Calculated properties

formula & functional & shortest C–Rh bond length between adsorbate and surface [Å] & shortest H–Rh bond length between adsorbate and surface [Å] & maximum C-C bond length within the adsorbate [Å] \\
\hline
cyclo[CH$_2$CH$_2$CH$_2$CHCHCH]* on Rh(100) & rev-vdW-DF2 & 2.13 & 2.00 & 1.53 \\